Calculated properties

We ran MACE-MPA-0 (machine-learned potential) on Ag4CaP2 (space group Cmmm) and found that its volume is 19 Å³ per atom. When AlZrAu2 (space group P4/mmm) is calculated with HISS, the calculated band gap is 0.0 eV. When Rb2MnCl5Br (space group I4mm) is calculated with r²SCAN+rVV10, the volume is 27 Å³ per atom. When PbSn4S2Se3 (space group Imm2) is calculated with DFT-r2SCAN, the density is 6.030 g/cm³, the mean distance to the nearest neighbour is 2.832 Å, the lattice constant a is 4.186 Å, the lattice constant b is 5.986 Å, the lattice constant c is 21.61 Å and the mean distance from Pb to its 6 nearest neighbours is 3.032 Å. We ran GW (G0W0 from r²SCAN) on Ag4Sr3BaSb4 (space group C2/m) and found that its calculated smallest direct gap is 0.610 eV. We ran DFT-PBEsol on Rb4SSe (space group P4/mmm) and found that its calculated smallest direct gap is 1.886 eV. When Ti2HfBa3O9 (space group P-3m1) is calculated with HSE12s, the calculated band gap is 4.0 eV. When Hg2Zn2SSe3 (space group R3m) is calculated with LDA+U, the volume is 24 Å³ per atom. We ran B3PW91 on Ge2STe (space group Cm) (+0.5% biaxial strain parallel to (100)) and found that its calculated band gap is 1.3 eV. When Al4NbZr (space group P6/mmm) is calculated with SevenNet-0 (machine-learned potential), the formation energy is -0.4 eV per atom. We ran TM on NiCoLaAs2 (space group F222) and found that its calculated band gap is 0.0 eV. When AlGaInN3 (space group P63mc) is calculated with PET-OMat-S (machine-learned potential), the lowest optical phonon at the zone centre (negative if imaginary) is 58.18 cm⁻¹.